Q: What does DFT (PBEsol) give for a neutral missing Y atom (V_Y) in Y2Sn3Sb (I41/amd, #141) (24-atom supercell, referenced to the pure elements)?
A: The E_form is 3.4 eV.

Q: What does DFT-LDA give for a neutral Mg antisite on the Sn site (Mg_Sn) in MgIn2SnO6 (R3, #146) (40-atom supercell, referenced to the pure elements) (remark: doubtful: it includes the strain energy of another functional's geometry)?
A: The E_form is 2.5 eV.

Q: What does DFT (PBEsol) give for the neutral Li interstitial (Li_i) in SrCoSeO6 (P312, #149) (27-atom supercell, referenced to the pure elements)?
A: The E_form is -3.2 eV.

Task: estimate the OFR2 result for a neutral missing Ag atom (V_Ag) (site 2 of 9) in Ag9Cu3Sn4 (Pm, #6) (32-atom supercell, referenced to the pure elements) (remark: doubtful: it includes the strain energy of another functional's geometry).
Answer: E_form 0.5 eV

Task: estimate the SOGGA result for a neutral Mo-on-Hf antisite (site 3 of 3) in Hf3MoC2Si2 (P3m1) (32-atom cell, from the pure elements) (remark: doubtful: it includes the strain energy of another functional's geometry).
Answer: E_form 1.6 eV

Q: What does DFT (r2SCAN) give for a neutral W antisite on the Mn site (W_Mn) (site 4 of 4) in ordered W0.75Mo0.25Mn2 (P3m1, #156) (36-atom supercell, referenced to the pure elements)?
A: The E_form is 0.7 eV.

Task: estimate the r2SCAN+SOC result for a neutral Hf interstitial (Hf_i) in Mg3Hf3Zr (P63/m, #176) (28-atom supercell, referenced to the pure elements) (remark: doubtful: it includes the strain energy of another functional's geometry).
Answer: E_form 2.4 eV

Task: estimate the hybrid DFT (HSE06) result for a neutral B-on-P antisite in B5N3P2 (Imm2) (70-atom cell, from the pure elements) (remark: doubtful: it includes the strain energy of another functional's geometry).
Answer: E_form 1.0 eV

Q: What does rVV10 give for a neutral missing Se atom (Va_Se) (site 1 of 7) in ordered VPtS0.5Se3.5 (Pm, #6) (24-atom supercell, referenced to the pure elements)?
A: The E_form is 1.1 eV.

Q: What does DFT (r2SCAN) give for the neutral C interstitial (C_i) in SrAl (Cmcm, #63) (supercell size: 32 atoms, chemical potential limit: Al-rich)?
A: The E_form is 0.8 eV.

Q: What does DFT-LDA give for a neutral Zn interstitial in Cd5ZnS5Te (P3m1) (36-atom cell, from the pure elements) (remark: doubtful: it includes the strain energy of another functional's geometry)?
A: The E_form is 1.4 eV.

Task: estimate the vdW-DF3-opt2 result for a neutral missing Cd atom (V_Cd) (site 4 of 4) in Cd2HgTe3 (P3m1, #156) (36-atom supercell, referenced to the pure elements) (remark: doubtful: it includes the strain energy of another functional's geometry).
Answer: E_form 2.2 eV

Q: What does DFT (r2SCAN) give for a neutral Ba vacancy (6-fold site) in Ba2Cd2Sb3 (C2/m) (28-atom cell, from the pure elements)?
A: The E_form is 4.1 eV.

Q: What does rev-vdW-DF2 give for a neutral missing O atom (V_O) (site 1 of 4) in O2I (P21/c, #14) (supercell size: 24 atoms, chemical potential limit: O-rich) (remark: doubtful: it includes the strain energy of another functional's geometry)?
A: The E_form is 1.5 eV.

Q: What does hybrid DFT (HSE06) give for a neutral Ni antisite on the Ga site (Ni_Ga) in CaNi2Ga (P63/mmc, #194) (32-atom supercell, referenced to the pure elements) (remark: doubtful: it includes the strain energy of another functional's geometry)?
A: The E_form is 1.6 eV.

Q: What does OFR2 give for a neutral Sn-on-Sc antisite in Sc3Cu4Sn2 (P31m) (27-atom cell, from the pure elements) (remark: doubtful: it includes the strain energy of another functional's geometry)?
A: The E_form is 2.0 eV.

Task: estimate the r2SCAN+rVV10 result for a neutral Hf-on-Nb antisite (site 2 of 3) in HfNb6AlC4 (P-6m2) (48-atom cell, from the pure elements).
Answer: E_form -0.5 eV

Task: estimate the DFT (PBEsol) result for a neutral missing Sb atom (V_Sb) (next to 4 Sc, 4 Y and 1 Zr) in YSc2ZrSb2 (I4mm, #107) (30-atom supercell, referenced to the pure elements).
Answer: E_form 4.2 eV

Q: What does DFT (PBEsol) give for a neutral Se interstitial in ZrTiSi2Se2 (P4mm) (48-atom cell, from the pure elements) (remark: doubtful)?
A: The E_form is 4.8 eV.

Task: estimate the SevenNet-0 (machine-learned potential) result for a neutral Ca interstitial (Ca_i) in Ca2Zn7Al (P-4m2, #115) (30-atom supercell, referenced to the pure elements).
Answer: E_form 1.7 eV

Task: estimate the hybrid DFT (HSE06) result for a neutral missing W atom (V_W) (site 1 of 2) in W2Ru3Co3 (P-6m2, #187) (24-atom supercell, referenced to the pure elements) (remark: doubtful: it includes the strain energy of another functional's geometry).
Answer: E_form -2.9 eV

Task: estimate the hybrid DFT (HSE06) result for a neutral missing Mg atom (Va_Mg) (site 3 of 3) in Mg5VO6 (C2/m, #12) (36-atom supercell, referenced to the pure elements) (remark: doubtful: it includes the strain energy of another functional's geometry).
Answer: E_form 2.8 eV

Task: estimate the DFT (r2SCAN) result for a neutral Zn antisite on the Ni site (Zn_Ni) in Zr3PtNi2Zn3 (P31m, #157) (27-atom supercell, referenced to the pure elements).
Answer: E_form 0.4 eV

Q: What does hybrid DFT (HSE06) give for a neutral Al vacancy in La3AgAl3Ge2 (P31m) (27-atom cell, from the pure elements) (remark: doubtful: it includes the strain energy of another functional's geometry)?
A: The E_form is 1.1 eV.

Task: estimate the PET-MAD-S 1.6 (machine-learned potential) result for a neutral missing Pd atom (V_Pd) in Pt2PdGe (Fmmm, #69) (32-atom supercell, referenced to the pure elements).
Answer: E_form 0.9 eV

Q: What does r2SCAN+SOC give for a neutral missing Ca atom (V_Ca) in CaLaRh2 (P4/mmm, #123) (32-atom supercell, referenced to the pure elements)?
A: The E_form is 2.6 eV.

Q: What does DFT (PBEsol) give for a neutral missing Cu atom (V_Cu) in MgCu2SbS4 (I-42m, #121) (32-atom supercell, referenced to the pure elements)?
A: The E_form is 0.6 eV.

Q: What does OFR2 give for a neutral P antisite on the Ge site (P_Ge) in CaRh2GeP (I4mm, #107) (25-atom supercell, referenced to the pure elements) (remark: doubtful: it includes the strain energy of another functional's geometry)?
A: The E_form is -0.2 eV.

Task: estimate the MS0 result for a neutral Ga vacancy (next to 1 Ga and 3 P) in Ga3P2As (C2/m) (36-atom cell, from the pure elements) (remark: doubtful: it includes the strain energy of another functional's geometry).
Answer: E_form 3.2 eV

Task: estimate the hybrid DFT (HSE06) result for a neutral missing Zn atom (V_Zn) (9-fold site) in MgScZn3 (P21/m, #11) (40-atom supercell, referenced to the pure elements) (remark: doubtful: it includes the strain energy of another functional's geometry).
Answer: E_form 1.1 eV

Q: What does PET-OMat-S (machine-learned potential) give for a neutral Mg-on-La antisite in Ca2Mg3La (P4/mmm) (72-atom cell, from the pure elements)?
A: The E_form is 0.3 eV.

Q: What does r2SCAN+SOC give for a neutral missing Ge atom (V_Ge) in ordered CaZnSi0.5Ge0.5 (P-6m2, #187) (24-atom supercell, referenced to the pure elements)?
A: The E_form is 2.5 eV.